Calculated properties

A free-standing 0.61 nm thick (111) film of TiN (Fm-3m) (5 atomic layers, both faces Ti-terminated) was studied in PBEsol on rescaled r2SCAN geometries, where its Fermi-level DOS per atom equals 0.660 states/(eV atom).
A free-standing [110] nanowire (d = 0.47 nm) of nickel disilicide (Fm3̄m) (modeled as a periodic Ni₂Si₃ cell of 5 atoms) was studied in DFT (r2SCAN) (remark: magnetic here, unlike the bulk, perhaps spuriously; its moments gain little, and may vanish with more k-points), where its Fermi-level DOS per atom equals 0.542 states/(eV atom).
Within PBEsol on rescaled r2SCAN geometries, a free-standing 1.02 nm thick (001) film of TiAl (P4/mmm) (indices of the four-atom cell, 5 atomic layers, both faces Al-terminated) is found to have a Fermi-level DOS per atom of 1.01 states/(eV atom).
Within DFT (PBEsol), randomly distributed substitutional Ti on Ta sites in ditantalum nitride (P3̄m1) (defect-to-lattice-site ratio 12.1:100, corresponding to 18% of the tantalum positions) is found to have a Fermi-level DOS per atom of 0.42 states/(eV atom).
amorphous Ru80Si20 (melt-quenched) was studied in r2SCAN on PBEsol geometries (remark: a learned potential made the glass), where its g(E_F) equals 0.84 states/(eV atom).
Within DFT (PBEsol), randomly placed interstitial N atoms in NiAl (Pm-3m) (6.1 per 100 lattice sites) is found to have a Fermi-level DOS per atom of 0.37 states/(eV atom).
Within PBEsol on rescaled r2SCAN geometries, a free-standing (110) slab, 1.9 nm thick, of ruthenium aluminide (Pm3̄m) (9-layer slab) (remark: functionals differ widely on its moments) is found to have a Fermi-level DOS per atom of 0.882 states/(eV atom).
A free-standing (111) slab, 1.23 nm thick, of cobalt disilicide (Fm3̄m) (atomic layers: 12, termination: Si on Co (both surfaces), as-cut outer layer spacing: 0.77 Å, adsorbate: Cl (ordered, top surface), coverage: 8.2 atoms/nm²) was studied in RPBE on rescaled r2SCAN geometries, where its DOS(E_F) normalised by the number of atoms in the conductor equals 0.428 states/(eV atom).
Randomly distributed substitutional S on C sites in tungsten carbide (P6̄m2) (defect-to-lattice-site ratio 11.8:100, corresponding to 24% of the carbon positions) was studied in DFT (PBEsol), where its Fermi-level DOS per atom equals 0.29 states/(eV atom).
O atoms randomly occupying interstitial sites in Ru₂Al₃ (I4/mmm) (defect-to-lattice-site ratio 6.0:100) was studied in LDA on PBEsol geometries (remark: a cell changed shape, which a film might not allow), where its Fermi-level DOS per atom equals 0.29 states/(eV atom).
A free-standing (111) slab, 2.3 nm thick, of aluminum (Fm3̄m) (10-layer slab) was studied in RPBE on rescaled r2SCAN geometries, where its Fermi-level DOS per atom equals 0.389 states/(eV atom).
Within LDA on PBEsol geometries, antisite disorder in Al3Ti (I4/mmm) (D022 structure, long-range order parameter 0.50, where 1 is ordered and 0 random) (remark: a cell changed shape, which a film might not allow) is found to have a Fermi-level DOS per atom of 0.58 states/(eV atom) and an excess energy per atom over the defect-free crystal of 0.169 eV per atom.